{"compound": "Ge2STe", "space_group": "Cm", "system": "+0.5% isotropic strain within the (001) plane", "method": "r2SCAN0", "calculated minimum vertical band gap [eV]": 1.462}
{"compound": "ZrKF5", "space_group": "Immm", "system": "-0.5% isotropic strain within the (001) plane", "method": "LDA", "calculated minimum vertical band gap [eV]": 6.029}
{"compound": "AlB5P5As", "space_group": "Pm", "method": "rMS-RPBEl", "remark": "doubtful: the gap is so narrow that the bands may be crossed or inverted", "calculated minimum vertical band gap [eV]": 0.152}
{"compound": "PtSn2S4Se2", "space_group": "C2/m", "system": "biaxially strained by +1% in the (100) plane, cell otherwise fixed", "method": "GW (G0W0@HSE06)", "calculated minimum vertical band gap [eV]": 2.184}
{"compound": "33R-carborundum", "space_group": "R3m", "system": "+3% isotropic strain within the (0001) plane", "method": "LDA", "calculated minimum vertical band gap [eV]": 3.034, "experiment": "unstrained SiC (cubic, F-43m): smallest direct gap 6.0 eV (300 K)"}
{"compound": "TiSi3O8", "space_group": "Pmmm", "method": "DD-r2SCANH", "calculated minimum vertical band gap [eV]": 3.695}
{"compound": "InSc3GaN5", "space_group": "Imm2", "method": "HSE06", "calculated minimum vertical band gap [eV]": 2.294}
{"compound": "GeClF", "space_group": "Pnma", "method": "LDA", "calculated minimum vertical band gap [eV]": 2.701}